When carbon in an interstitial position (Cᵢ) in monoclinic ZrO₂ (P2₁/c) (N↑ − N↓ equivalent to 1 μB at q = +3 and 0 μB at q = +2, higher-lying local minimum at q = +2) is calculated with HISS (remark: one charge is never the lowest (negative U); the host also self-traps holes; such barriers missed their lab check, and real ones can be far lower), the classical capture barrier from the configuration-coordinate curves (hole capture at charge +2) is 0.22 eV and the Marcus capture barrier (hole capture at charge +2) is 0.20 eV.

When gold incorporated on the germanium sublattice (AuGe) in rutile GeO₂ (spin state with total moment 1 μB for defect charge 0 and 2 μB for defect charge -1) is calculated with r2SCAN (remark: such barriers missed their lab check, and real ones can be far lower), the classical capture barrier from the configuration-coordinate curves (electron capture at charge 0) is 0.05 eV, the Marcus capture barrier (electron capture at charge 0) is 0.05 eV and the Marcus capture barrier (hole capture at charge -1) is 0.18 eV.

When nitrogen incorporated on the oxygen sublattice (NO) in orthorhombic HfO₂ (Pca2₁) (on O bonded to 3 Hf at 2.10 Å on average, magnetization 1 μB per cell at charge +2 and 0 μB per cell at charge +1, not the lowest-energy form at charge +1) is calculated with DD-r2SCAN (remark: such barriers missed their lab check, and real ones can be far lower), the classical capture barrier from the configuration-coordinate curves (electron capture at charge +2) is 2.30 eV, the Marcus capture barrier (electron capture at charge +2) is 1.82 eV, the classical capture barrier from the configuration-coordinate curves (hole capture at charge +1) is 0.33 eV and the Marcus capture barrier (hole capture at charge +1) is 0.31 eV.

We ran HISS on B on Si's site next to O on N's site in beta-Si3N4 (P63/m) (on the N site with 3 Si neighbours at a mean 1.73 Å, net spin 0 μB at charge 0 and 1 μB at charge -1) (remark: one charge is never the lowest (negative U); such barriers missed their lab check, and real ones can be far lower) and found that its classical capture barrier from the configuration-coordinate curves (electron capture at charge 0) is 0.13 eV.